Task: estimate the HSE06 ΔSCF result for a Si atom (bonded to 3 Si at 2.27 to 2.38 Å and 1 Ge at 2.62 Å; 1.1 Å from the defect's centre; 2.5 Å into the Si0.75Ge0.25 from the interface) at a regular Si-Si bond (charge 0; 1.4 Å into the Si0.75Ge0.25 from the interface) in a stack of Si₀.₇₅Ge₀.₂₅(001)/SiO₂ heterostructure with the Si₀.₇₅Ge₀.₂₅ epitaxially strained to Si (remark: atoms' shifts narrowly missed their lab check; one small model of the interface; the alloy is an ordered stand-in; atoms move off their sites; the frozen core made Si's shifts 12% too large in test molecules).
Answer: Si 2p core-level shift (CLS) referenced to the same atom in the defect-free cell -0.87 eV